formula & space group & method & remark & net magnetic moment [μB per atom] \\
\hline
CuZn$_{19}$SnGe$_{19}$N$_{40}$ & P1, #1 & r2SCAN & the magnetic order is undecided & 0.01 \\
LiIr2O4 & P2/m & r2SCAN & the magnetic order is undecided & 0.00 \\
Gd3Ni2B2N3 & I4/mmm & r2SCAN & the magnetic order is undecided & 0.70 \\
Ba$_{24}$AuZr$_{5}$O$_{34}$(O$_{2}$) & P1, #1 & r2SCAN0 & the magnetic order is undecided & 0.02 \\
ScPt$_{2}$In & P6$_{3}$/mmc, #194 & r2SCAN & - & 0.00 \\
CuPd7S8 & Pm & r2SCAN & - & 0.00 \\
RuSi$_{2}$ & Cmce, #64 & r2SCAN & - & 0.00 \\
Sr$_{2}$MgWO$_{6}$ & I4/m, #87 & r2SCAN+rVV10 & - & 0.00 \\